Computed values

Formula & Space group & Functional & CIELAB lightness L* & a* value & Yellowness (b*) & Chroma C* \\
\hline
Sc2RuAl & P4/mmm, No. 123 & r²SCAN & 77 & 0.00 & 1 & 1 \\
ScCoPdAl & F-43m & r²SCAN & 76 & -7 & 10 & 12 \\
InIr2Te3 & P-3m1, No. 164 & r2SCAN+rVV10 & 75 & 1 & 0.00 & 1 \\
NdNi9Si2 & I4_1/amd, No. 141 & r²SCAN & 85 & -1 & 4 & 4 \\
CsCl-type ScIr & - & r²SCAN & 79 & 1 & 28 & 28 \\
YNbB3 & P2_1/m, No. 11 & r²SCAN & 76 & -1 & 7 & 7 \\
La8PTe4S3 & R-3m, No. 166 & r2SCAN+rVV10 & 47 & 4 & -11 & 11 \\
Sr2Ag3GaAl4 & P-4m2, No. 115 & r²SCAN & 85 & -2 & 15 & 15 \\